Calculated properties

Q: What does r2SCAN on HSE06 geometries give for a C atom occupying an O lattice site (C_O) in m-ZrO2 (charge +3, spin 1/2, on the O site with 3 Zr at a mean 2.09 Å, about C1 symmetry, nucleus: C with 2 O at 1.38 to 1.39 Å and 3 Zr at 2.33 to 2.64 Å, part of the defect and with the most spin) (remark: in a test radical the isotropic part was over 25% off the all-electron value)?
A: The ¹³C isotropic hyperfine parameter a_iso is 135 MHz and the anisotropic ¹³C HFC A_aniso (A∥ = A_iso + 2A_aniso) is 58.1 MHz.

Task: estimate the DD-PBE0 on HSE06 geometries result for a F atom occupying a C lattice site (F_C) in 4H-SiC (4H polytype, charge 0, spin 1/2, on the quasi-cubic site of C, about Cs symmetry, nucleus: C with 4 Si at 1.87 to 1.89 Å, 4.4 Å from the atom with the most spin, mean of 2 alike).
Answer: ¹³C isotropic hyperfine parameter a_iso 31.6 MHz, anisotropic ¹³C HFC A_aniso (A∥ = A_iso + 2A_aniso) 1.81 MHz and site spin magnetisation (Voronoi-cell integration) 0.019 electrons

Q: What does HSE give for an interstitial C atom (C_i) in zinc-blende SiGe (an ordered alloy, charge +1, spin 1/2, about C2v symmetry, nucleus: C with 2 Si at 1.84 Å and 1 Ge at 1.88 Å, part of the defect and with the most spin) (remark: sensitive to the k-mesh; rough, as it's sensitive to the k-mesh)?
A: The ¹³C isotropic hyperfine parameter a_iso is 65.5 MHz and the anisotropic ¹³C HFC A_aniso (A∥ = A_iso + 2A_aniso) is 51.9 MHz.

Q: What does DD-PBE0 on HSE06 geometries give for a vacancy of C next to interstitial H in C (space group Fd-3m) (charge -1, spin 1, about C3v symmetry, nucleus: C with 1 H at 1.07 Å and 3 C at 1.51 Å, 2.73 Å from the atom with the most spin)?
A: The ¹³C isotropic hyperfine parameter a_iso is -8.26 MHz, the anisotropic ¹³C HFC A_aniso (A∥ = A_iso + 2A_aniso) is 0.19 MHz and the site spin magnetisation (Voronoi-cell integration) is -0.004 electrons.

Q: What does r2SCAN on HSE06 geometries give for the H-C pair (H_i–C_O) in beta-Ga2O3 (charge 0, spin 1/2, on the O site with 3 Ga at a mean 1.91 Å, about Cs symmetry, nucleus: C with 1 H at 1.08 Å and 3 Ga at 1.91 to 2.09 Å, part of the defect and with the most spin) (remark: this charge is never the stable one; in a test radical the isotropic part was over 25% off the all-electron value)?
A: The ¹³C isotropic hyperfine parameter a_iso is 98.1 MHz and the anisotropic ¹³C HFC A_aniso (A∥ = A_iso + 2A_aniso) is 61.2 MHz.

Q: What does r2SCAN on HSE06 geometries give for C on O's site in alpha-quartz SiO2 (space group P3221) (charge +1, spin 1/2, about C1 symmetry, nucleus: C with 1 O at 1.38 Å and 2 Si at 1.84 to 1.85 Å, part of the defect and with the most spin) (remark: this charge is never the stable one; in a test radical the isotropic part was over 25% off the all-electron value)?
A: The ¹³C isotropic hyperfine parameter a_iso is 160 MHz and the anisotropic ¹³C HFC A_aniso (A∥ = A_iso + 2A_aniso) is 69.9 MHz.